r2SCAN on r2SCAN+rVV10 geometries run on adsorbate-free Ru (0001) facet, F atom (bonded to Mo) of intact adsorbed MoF6, adsorbed at a surface density of 0.99 × 10¹⁴ per cm² (remark: at best metastable, as a reacted form is lower) finished: ground-state partial charge on F from Bader analysis = -0.57 e, final-state Bader charge of F, including the core-hole charge = 0.03 e, core-hole-induced increase in the adsorbate's Bader electron count (overestimates CT) = 0.87
r2SCAN on r2SCAN+rVV10 geometries run on adsorbate-free Rh (111) facet, F atom (in F3S; bonded to S; one of 3 alike) of reacted SF6 (split into F3S (on Rh) and 3 × F (on Rh)), adsorbed at a surface density of 1.01 × 10¹⁴ per cm² (remark: other products may be lower) finished: ground-state partial charge on F from Bader analysis = -0.67 e, final-state Bader charge of F, including the core-hole charge = 0.01 e, core-hole-induced increase in the adsorbate's Bader electron count (overestimates CT) = 0.59, highest minus lowest initial-state F 1s core-level shift (CLS) among like atoms = 0.10 eV
r2SCAN on r2SCAN+rVV10 geometries run on pristine TiN (100) facet, F atom (in F2S, which has no bond to the surface; bonded to S; one of 2 alike) of reacted SF6 (split into F2S (with no bond to the surface) and 4 × F (on Ti)), adsorbed at a surface density of 0.86 × 10¹⁴ per cm² (remark: other products may be lower) finished: ground-state partial charge on F from Bader analysis = -0.66 e
r2SCAN on r2SCAN+rVV10 geometries run on bare α-Al2O3(0001), F atom (bonded to W; one of 4 alike) of intact adsorbed WF6, coverage 0.73 per nm² (remark: partly dissociated, with a bond stretched by over 18%; at best metastable, as a reacted form is lower; a bond of the surface opens; less sure, as electrons probably drifted into a level that the hole pulls down) finished: final-state Bader charge of F, including the core-hole charge = 0.05 e, core-hole-induced increase in the adsorbate's Bader electron count (overestimates CT) = 0.25